Au₈AgZn₅ in I4̄, No. 82 by DFT-r2SCAN → lattice parameter a 7.777 Å, c-axis length 7.948 Å
PtPd₂Cu₉ in P4/mmm, No. 123, neutral Cu vacancy defect (site 1 of 4), 48-atom cell by HSE12 → mean density of states in a window of roughly ±0.4 eV centred on EF 0.225 states/eV per atom
TiAg₄ (100) in I4/m, No. 87, 6.4 Å film by DFT-r2SCAN → surface energy γ 1.63 J/m²
Ag₂ZnSiO₄ in Pc, No. 7, Nb dopant on a Si site, 1 in 4 by DFT-HSE06 → calculated widest DOS gap near the Fermi level EF 1.996 eV, calculated HOMO-LUMO gap 0.000 eV
InGa₄Al in C2/m, No. 12 by DFT-PBEsol (remark: doubtful) → mean density of states in a window of roughly ±0.2 eV centred on EF 0.397 states/eV per atom
beta-molybdenum digermanide, Cd dopant on a Ge site, 25% Cd by DFT-HSE06 → mean density of states in a window of roughly ±0.4 eV centred on EF 0.441 states/eV per atom
aluminium monoxycarbide (Al₂CO) in I4̄2d, No. 122, neutral H interstitial, 32-atom cell, from the pure elements by DFT-r2SCAN → formation energy E_f 2.16 eV
LiLuS2 in R-3m, N substituting for S, 1 in 14 by PBEsol+D3 (remark: doubtful: it includes the strain energy of another functional's geometry) → substitution energy 2.90 eV
Ag₃Zn₃Al (0001) in P6₃/m, No. 176, 8.9 Å film by PET-OMat-S (machine-learned potential) → surface energy γ 0.65 J/m²
ordered Hf₀.₂₅Zr₀.₇₅S₂ in R3̄m, No. 166 by r²SCAN+D3(BJ) → E_form -1.87 eV atom⁻¹
TaW₃S₄Se₄ in Cm, No. 8, Sb dopant on a Se site (site 4 of 4), 1 in 8 by HSE06+D3(BJ) (remark: doubtful: it includes the strain energy of another functional's geometry) → substitution energy 2.18 eV
KClF₆ in R3̄, No. 148, Se dopant on a Cl site, 1 in 4 by DFT (LDA) (remark: doubtful) → calculated widest DOS gap near the Fermi level EF 1.588 eV
MgAg₃Ga₃ in R3̄, No. 148, neutral Mg interstitial, 28-atom cell by BEEF-vdW → mean density of states in a window of roughly ±0.4 eV centred on EF 0.257 states/eV per atom
Cd4Zn4Se7Te in Pm, neutral Te-on-Cd antisite (site 2 of 4), 32-atom cell by DFT-HSE06 → average nearest-neighbor outward relaxation at the defect site 0.136 Å, largest host-atom relaxation distance 0.352 Å
SrPb₂Te₃ (112̄0) in P3̄m1, No. 164, 6.9 Å film by sX-LDA → calculated direct band gap 0.720 eV
Mn2Zn5, (001) film, about 10 Å thick ({11-23} on the underlying hexagonal axes), with Fe for the outermost Mn by DFT-PBEsol → mean density of states in a window of roughly ±0.2 eV centred on EF 0.621 states/eV per atom, spin polarization P close to the Fermi level -39.23 %, largest atomic spin magnetic moment 2.922 μ_B
Janus SnSSe in P3m1, No. 156, 2D form, 1 layer by r²SCAN+D3(BJ) → electron effective mass 0.34 m0
ScNiAl₄ (110) in P2₁/m, No. 11, 3.8 Å film by DFT-HSE06 → calculated energy gap 0.00 eV
Sc₄ZrRh₅ (110) in P4/mmm, No. 123, 6.8 Å film by DFT-PBEsol → surface energy γ 1.81 J/m²
nickel(II) aluminate spinel by DFT-PBEsol → largest atomic spin magnetic moment 1.531 μ_B, Voigt-Reuss-Hill Poisson ratio ν_VRH 0.380
tricalcium dinitride (Ca₃N₂) in P3̄m1, No. 164, (101̄1)-oriented surface, 8.9 Å film by r²SCAN+D3(BJ) → valence band maximum below the vacuum level 2.50 eV
Ga₆AlSb₇ in P1, No. 1, neutral Ga vacancy defect (site 3 of 6), 28-atom cell, from the pure elements by DFT-PBEsol → formation energy E_f 2.01 eV
CaSn₃Se₄ in Cmmm, No. 65, neutral Sn on the Se site (next to 1 Ca and 5 Sn), 32-atom cell, from the pure elements by DFT-HSE06 (remark: doubtful: it includes the strain energy of another functional's geometry) → formation energy E_f 2.72 eV
Au₃Ag₆In₂, (001)-oriented film, about 10 Å thick (on the ordered crystal's own axes) by DFT-PBEsol → vacuum work function 4.38 eV
Pb₂CdS₂Se in P1, No. 1, P dopant on a Se site, 1 in 5 by r²SCAN+SOC → calculated widest DOS gap near the Fermi level EF 0.520 eV, calculated HOMO-LUMO gap 0.000 eV
Nb₄N₅ (110) in I4/m, No. 87, 19.3 Å film by r²SCAN+SOC (remark: doubtful: it includes the strain energy of another functional's geometry) → surface energy γ 2.33 J/m²
SrZn₄Si₃ in P4/mmm, No. 123, neutral Zn interstitial, 32-atom cell, from the pure elements by DFT-HSE06 (remark: doubtful: it includes the strain energy of another functional's geometry) → formation energy E_f 1.72 eV
Ti₄CoSn in P4/mcc, No. 124, Cd dopant on a Sn site, 1 in 4 by DFT-PBEsol → mean density of states in a window of roughly ±0.4 eV centred on EF 1.369 states/eV per atom
Ge2SbTe4 in P-1, Se substituting for Te (5-fold site), 1 in 20 by DFT-r2SCAN (remark: doubtful: it includes the strain energy of another functional's geometry) → substitution energy -0.14 eV
Ba2Au5Ge3 in P-4m2, neutral Au vacancy (site 2 of 4), 30-atom cell by BEEF-vdW → mean density of states in a window of roughly ±0.4 eV centred on EF 0.354 states/eV per atom
ordered Ta₀.₅Nb₁.₅Ru in Amm2, No. 38 by DFT-HSE06 → maximum zone-centre vibrational frequency of the computational cell 271.1 cm⁻¹, E_mix (ref. Ta₂Ru and Nb₂Ru, both I4/mmm) -3.431 meV atom⁻¹
TiMoSe₂Te₂ in C2/m, No. 12 by vdW-DF2 → calculated energy gap 0.00 eV